First-principles data

r2SCAN+rVV10 predicts that a substrate-free HfO2 film with a thickness of 8 cation layers, cut parallel to the (011) plane of the polar Pca21 crystal (polar axis: c, surface substitution: one O by 2 F, substitutions per face: 2, cell area: 37 Å²) (remark: not checked against measurements; includes the effect of the field from its faces' net charge; the bare film is only metastable) has an E(products) − E(reactants) per O replaced by 2 F when the clean slab reacts with HF and liberates H2O of -2.560 eV.
transition-state theory with Eckart tunneling on PW6B95-D3(BJ)//ωB97X-D3(BJ) gives the protolytic elimination of HF from IrF6 + CH3SH to form Ir(CH3S)F5 in the gas phase (remark: the same calculation in ωB97M-V missed its lab check on rates; one step's saddle wasn't found in DFT; needs a change of spin, so may be far slower; strong spin-orbit coupling is left out) a log10 of the second-order rate constant (cm^3 molecule^-1 s^-1) for the S = 3/2 pathway at 100 °C in the infinite-pressure limit of -13.4, a log10 of the second-order rate constant (cm^3 molecule^-1 s^-1) for the S = 3/2 pathway at 200 °C in the infinite-pressure limit of -13.2, a log10 of the second-order rate constant (cm^3 molecule^-1 s^-1) for the S = 3/2 pathway at 300 °C in the infinite-pressure limit of -13.1 and a log10 of the second-order rate constant (cm^3 molecule^-1 s^-1) for the S = 3/2 pathway at 400 °C in the infinite-pressure limit of -12.9.